First-principles data

[r²SCAN+rVV10] CaYAuTe3 (C2/m, No. 12): Ca-site Vzz = -1.49 ×10²¹ V/m², η of the EFG at Ca = 0.57, abs(CQ) for Ca = 1.47 MHz, highest-frequency Ca NQR line = 0.305 MHz, Y-site Vzz = 2.41 ×10²¹ V/m², η of the EFG at Y = 0.09
[r²SCAN+rVV10] Sc2PTe2 (R-3m, No. 166): Te-site Vzz = -14.2 ×10²¹ V/m², η of the EFG at Te = 0.00